DFT results

a CuBiP₂S₆ monolayer isostructural with monolayer CuInP₂S₆ (in a form with the mobile ion in the middle plane, moved towards the phosphorus, on the polar form's lattice) was studied in PBEsol (remark: not checked against measurements), where its energy difference ΔE vs. the polar structure equals 193.36 meV per 10-atom cell.
Within HSE06 on r2SCAN+rVV10 geometries, a CuInP₂Se₆ monolayer isostructural with monolayer CuInP₂S₆ (-2% biaxial strain, nonpolar reference structure in the polar cell) (remark: not checked against measurements; rough at this method's coarser settings) is found to have an energy difference ΔE vs. the polar structure of 39.29 meV per 10-atom cell.